Simulation summary

PtP2SnSe6 (space group C2), sheet, 1 layer
functional: DFT (LDA)
electron affinity (EA): 4.7 eV